Computed values

We ran DFT (PBEsol) on NiCuAg$_{2}$ (C2/m) and found that its electronic DOS in a window of about ±0.4 eV centered on the Fermi energy is 0.683 states/eV per atom, its degree of spin polarisation around E$_{F}$ is -18.72 %, its highest Γ-point phonon frequency of the simulation cell is 254.0 cm⁻¹, its maximum local spin moment is 0.223 μB and its energy of mixing ΔE$_{mix}$ (reference states: NiCu$_{3}$ and NiAg$_{3}$, both in space group R$\bar{3}$m) is 94.08 meV atom⁻¹. We ran DFT-LDA on BaAu (P63/mmc) and found that its electronic DOS in a window of about ±0.4 eV centered on the Fermi energy is 0.768 states/eV per atom. We ran DFT-LDA on Ni3O8 (R-3) (remark: not the ground state) and found that its electronic DOS in a window of about ±0.4 eV centered on the Fermi energy is 0.642 states/eV per atom and its maximum local spin moment is 0.000 μB. When B$_{2}$Al$_{4}$N$_{5}$P (P3m1) is calculated with hybrid DFT (HSE06), the electronic DOS in a window of about ±0.4 eV centered on the Fermi energy is 0.057 states/eV per atom, the elastic constant C$_{11}$ is 334.0 GPa, the elastic constant C$_{12}$ is 136.2 GPa, the elastic constant C$_{13}$ is 13.04 GPa, the elastic constant C$_{33}$ is 107.7 GPa and the elastic constant C$_{44}$ is -272.5 GPa. We ran hybrid DFT (HSE06) on Co2PtNiAlSi (I212121) and found that its electronic DOS in a window of about ±0.4 eV centered on the Fermi energy is 0.495 states/eV per atom. When Ta$_{10}$MoW (C2/m) (-0.75% biaxial strain in the (001) plane) is calculated with DFT-LDA, the electronic DOS in a window of about ±0.4 eV centered on the Fermi energy is 1.113 states/eV per atom. We ran SCAN on CdGeAs2 (C2) and found that its electronic DOS in a window of about ±0.4 eV centered on the Fermi energy is 0.187 states/eV per atom. We ran DFT (PBEsol) on BaGd$_{2}$O$_{3}$ (C2/m) and found that its electronic DOS in a window of about ±0.4 eV centered on the Fermi energy is 0.671 states/eV per atom, its isotropic shear modulus μ (Hill approximation) is 73.37 GPa, its E$_{Hill}$ is 182.2 GPa, its maximum local spin moment is 6.726 μB, its Voigt-Reuss-Hill Poisson ratio ν$_{VRH}$ is 0.241 and its v$_{L}$ (polycrystal) is 4.965 km/s. When Ti$_{5}$MoC$_{3}$N$_{3}$ (P3m1) is calculated with r2SCAN+SOC, the electronic DOS in a window of about ±0.4 eV centered on the Fermi energy is 0.343 states/eV per atom. We ran DFT (PBEsol) on paramontroseite VO2 (Pnma) and found that its electronic DOS in a window of about ±0.4 eV centered on the Fermi energy is 0.512 states/eV per atom, its degree of spin polarisation around E$_{F}$ is 85.89 % and its maximum local spin moment is 0.840 μB. We ran DFT (r2SCAN) on TiTa3Nb2C6 (P3m1) and found that its electronic DOS in a window of about ±0.4 eV centered on the Fermi energy is 0.313 states/eV per atom. We ran r2SCAN+rVV10 on Y$_{2}$ScRh$_{3}$Ni$_{3}$In$_{3}$ (Imm2) (+1% biaxial strain in the (010) plane, other dimensions held) and found that its electronic DOS in a window of about ±0.4 eV centered on the Fermi energy is 0.639 states/eV per atom, its elastic strain energy is 3.144 meV atom⁻¹ and its half-trace of the in-plane stress tensor (compression negative) is 2.897 GPa. We ran rev-vdW-DF2 on ScInGeAl (P-1) and found that its electronic DOS in a window of about ±0.4 eV centered on the Fermi energy is 0.404 states/eV per atom. When HfTiW$_{4}$ (F$\bar{4}$3m) is calculated with HSE12s, the electronic DOS in a window of about ±0.4 eV centered on the Fermi energy is 0.326 states/eV per atom and the highest Γ-point phonon frequency of the simulation cell is 280.8 cm⁻¹. When ZrRh$_{3}$ (R$\bar{3}$m) is calculated with DFT-LDA, the electronic DOS in a window of about ±0.4 eV centered on the Fermi energy is 0.935 states/eV per atom. We ran BLYP on Co$_{6}$SiGe (Fm$\bar{3}$m) and found that its electronic DOS in a window of about ±0.4 eV centered on the Fermi energy is 1.584 states/eV per atom, its degree of spin polarisation around E$_{F}$ is -60.43 % and its maximum local spin moment is 1.042 μB. We ran DFT-LDA on CaMg$_{2}$PdPt (Cmcm) and found that its electronic DOS in a window of about ±0.4 eV centered on the Fermi energy is 0.358 states/eV per atom. When 1T-NbS2 (P-3m1) is calculated with vdW-DF2, the electronic DOS in a window of about ±0.4 eV centered on the Fermi energy is 0.632 states/eV per atom. When AlGa (Cm) is calculated with vdW-DF3-opt2, the electronic DOS in a window of about ±0.4 eV centered on the Fermi energy is 0.275 states/eV per atom. When LaSc$_{2}$Al$_{3}$N$_{6}$ (P3m1) is calculated with AM05, the electronic DOS in a window of about ±0.4 eV centered on the Fermi energy is 0.207 states/eV per atom. When ZrZnIn (P63/mmc) is calculated with DFT (r2SCAN), the electronic DOS in a window of about ±0.4 eV centered on the Fermi energy is 0.346 states/eV per atom and the highest Γ-point phonon frequency of the simulation cell is 225.5 cm⁻¹. We ran DFT (PBEsol) on CrAuSe4 (P2/m) and found that its electronic DOS in a window of about ±0.4 eV centered on the Fermi energy is 0.248 states/eV per atom, its isotropic shear modulus μ (Hill approximation) is 29.37 GPa, its E$_{Hill}$ is 71.77 GPa, its maximum local spin moment is 2.684 μB, its Voigt-Reuss-Hill Poisson ratio ν$_{VRH}$ is 0.222 and its v$_{L}$ (polycrystal) is 3.342 km/s. We ran hybrid DFT (HSE06) on NaLiScMnSe$_{4}$ (P2/m) and found that its electronic DOS in a window of about ±0.4 eV centered on the Fermi energy is 0.181 states/eV per atom, its degree of spin polarisation around E$_{F}$ is 90.13 %, its maximum local spin moment is 4.342 μB and its energy of mixing ΔE$_{mix}$ (reference states: Li$_{2}$ScMnSe$_{4}$ and Na$_{2}$ScMnSe$_{4}$, both in space group P2/m) is 15.79 meV atom⁻¹. When Mg$_{4}$Cu$_{4}$As$_{3}$P (I4mm) is calculated with rMS-RPBEl, the electronic DOS in a window of about ±0.4 eV centered on the Fermi energy is 0.062 states/eV per atom and the energy of mixing ΔE$_{mix}$ (reference states: MgCuAs and MgCuP, both in space group P4/nmm) is 4.289 meV atom⁻¹.